Computed values

## LiGa3 (Pm-3m), (111) surface, 7.0 Å film
DFT (PBE) results
surface energy: 0.5 J/m2

## GaAlBi2 (P3m1)
DFT (PBEsol) results
volume: 32 Å³/atom

## niobium metal (Nb), (110) surface slab, about 9 Å thick, with Ti for the outermost Nb
DFT (PBE) results
remark: doubtful
magnetic moment: 0.6 μB/atom

## cubic LiAlCo₄Se₈ (F4̄3m), neutral antisite lithium on the cobalt sublattice, 28-atom cell, from the pure elements
DFT (PBEsol) results
formation energy: -0.1 eV